Simulation summary

bare Ru(0001) surface, surface Ru atom (bonded to H and 9 Ru; level with the adsorbate-free surface's top heavy atom; one of 4 alike) beside reacted Si2H6 (split into H2Si2 (on Ru) and 4 × H (on Ru)), coverage 0.99 × 10¹⁴ cm⁻² by r2SCAN ΔSCF on r2SCAN+rVV10 geometries (remark: its lab check passed, but had no case like this; other products may be lower) → Ru 3d5/2 BE (vs. E$_F$, one-point calibration to experiment) 279.69 eV, Ru 3d5/2 relative binding energy (substrate line set to zero) -0.30 eV, initial-state contribution to the Ru 3d5/2 core-level shift relative to the substrate peak -0.24 eV, final-state relaxation term in BE(Ru 3d5/2) − BE(substrate Ru 3d5/2) -0.06 eV